- B monomer on Al(110): transition-state theory on RPBE with r2SCAN+rVV10's prefactor (remark: the same calculation in r2SCAN+rVV10 missed its lab check on barriers; the prefactor is assumed, and may be tenfold off) rate per path of hopping in the easiest direction (25 °C) 1200 s⁻¹, rate per path of hopping in the easiest direction (100 °C) 120000 s⁻¹, rate per path of hopping in the easiest direction (250 °C) 2.4e+07 s⁻¹, rate per path of hopping in the easiest direction (400 °C) 4.4e+08 s⁻¹
- non-crystalline In-Ga oxide of metal composition In:Ga = 1:1, O atom (bonded to 4 In; 2.94 Å from the defect) at an O vacancy holding one H (charge -1; as H on metal; the missing O was bonded to 2 In and 1 Ga; nearest metals Ga at 1.9 Å, In at 2.3 Å, In at 2.5 Å, In at 3.6 Å and Ga at 3.7 Å): DFT (r2SCAN) (remark: such values missed their lab check; a learned potential made the glass; it may ionize in a larger cell; metals trap two of the electrons, and in HSE06 such forms are almost never as stable as charge +1; the sign means little, as η is near 1) quadrupole coupling C_Q of ¹⁷O -1.73 MHz, field-gradient asymmetry η 0.90
- aniline adsorbed on β-Si3N4(10-10) with 4.5 NH2 and 4.5 NH per nm², coverage 0.76 per nm², intact: rev-vdW-DF2//r2SCAN+rVV10 (remark: not checked against measurements) adsorption energy (negative if bound) -0.79 eV
- chlorine–oxygen-vacancy complex in the vicinity of the Si(001)–Al2O3 interface, 0.2 Å into the amorphous Al2O3 from interface 1, the upper (001) face of silicon against Al2O3: hybrid DFT (HSE06) (remark: one site in one model; one charge is only metastable; this method missed its lab check) transition level above valence band of Si (+1/0) 1.29 eV
- the reaction SiH3Cl* → SiH2Cl* + H* on Ni/Si-terminated NiSi(111) precovered with 1.9 (Cp) per nm², 1.54 nm² cell: rev-vdW-DF2 (remark: the surface itself rearranges) Si-H distance in the transition state (breaking bond) 1.95 Å, magnitude of the transition state's imaginary frequency (rigid slab) 436 cm-1, net Bader charge on the adsorbate in the transition state -0.21 e, zero-point correction to the forward barrier -0.05 eV
- surface step Al(acac)(CH3)* → Al(CH3)* + acac* on the molybdenum (111) surface, acac: acetylacetonate: RPBE//rev-vdW-DF2 (remark: this method puts whole depositions too far uphill) reaction energy (each species adsorbed separately) 0.21 eV
- α-cristobalite SiO2(101) surface with 4.9 single silanol groups per nm², band of the antisymmetric C-H stretch of CH2 bonded to C and N (one mode per cell) at the reacting site after the step O-H* + Hf(NEt2)4 → O-Hf(NEt2)3* + HNEt2, cell area 1.6 nm²: r2SCAN+rVV10 (remark: such values missed their lab check in r2SCAN+rVV10; the product may have lower forms) harmonic wavenumber 3041 cm-1, anharmonic wavenumber (Morse estimate) 2910 cm-1, harmonic wavenumber with D in place of H 2250 cm-1
- a shorted capacitor of tetragonal (P4mm) PbZr0.5Ti0.5O3 (001) between O-ended IrO2(101) electrodes, 11 cation planes thick, ending in (Zr,Ti)O2, ordered alloy, rutile IrO2 strained to fit the film, abrupt single-domain model: PBEsol on r2SCAN+rVV10 geometries (remark: the same calculation in r2SCAN+rVV10 missed its lab check; the electrode is strained by up to 5.9%; an electrode reconstructed; includes any change in the interface's bonding) change in the electron barrier on polarization switching (pointing away from the electrode minus toward it) 1.04 eV
- H2* → 2 H* on NH-precovered Ru(0001) (9.8 NH/nm²), surface cell area 1.02 nm²: harmonic transition-state theory on optB88-vdW//rev-vdW-DF2 (remark: the same calculation in rev-vdW-DF2 missed its lab check on clean surfaces' barriers; the layer rearranges into a higher form than its reference, and a lower one may exist; getting through the layer probably has a higher barrier) log10 of the forward rate constant in s⁻¹ (200 °C) 8.9, log10 of the forward rate constant in s⁻¹ (300 °C) 9.3, log10 of the forward rate constant in s⁻¹ (400 °C) 9.5, log10 of the backward rate constant in s⁻¹ (300 °C, per site at unit coverages) 10.4, log10 of the reaction probability per collision from the gas (300 °C, if the layer doesn't block it) -3.1
- rock salt GaN with Zn on 25% of the cation sites and W on 8.33% of the cation sites, stress-free, one quasi-random Ga32Zn12W4N48 cell: r2SCAN+rVV10 (remark: not checked against measurements) lattice constant a 4.266 Å
- oxidation of the germanium model compound Ge(GeH3)(OH)2–GeH3 at its Ge–Ge bond with AcOOH in water, 3 additional explicit water molecules, 1 M etchant, stepwise oxidation: ωB97M-V/SMD//B3LYP-D4 (remark: this method missed its lab check; probably too high, as this functional overestimates saddles with a long O-O bond) electronic energy of the second transition state relative to the separated reactants (2 Ge-O bonds form, Ge-Ge breaks and O-O breaks) 41.3 kJ/mol
- θ-Al2O3, N_{O}-Mg_{Al} pair, ground-state configuration in each charge state: DFT (r2SCAN) (remark: the supercell may bias an open shell's anisotropy; not checked against measurements) slope of the formation energy with tensile biaxial strain in the (001) plane (charge +1, Fermi level at the valence band top) -126 meV/%, slope of the formation energy with tensile strain under uniaxial stress along [100] (charge +1, Fermi level at the valence band top) 33 meV/%